Computed values

We ran r2SCAN shifted to the HSE06 gap on K3Al4(PO4)2F9 (P21/m) and found that its long-wavelength index of refraction is 1.47, its electronic part of the relative permittivity (ε$_{el}$) is 2.16, its n(589 nm) is 1.48, its birefringence Δn at long wavelengths is 0.005, its optical birefringence at 589 nm is 0.006 and its Abbe number is 110. When La2NiZn7 (P-4m2) is calculated with r²SCAN, the imaginary part of the interband dielectric function at 0.5 eV is 94, the imaginary part of the interband dielectric function at 0.75 eV is 56, the imaginary part of the interband dielectric function at 1 eV is 38, the imaginary part of the interband dielectric function at 1.25 eV is 28, the imaginary part of the interband dielectric function at 1.5 eV is 19 and the imaginary part of the interband dielectric function at 2 eV is 14.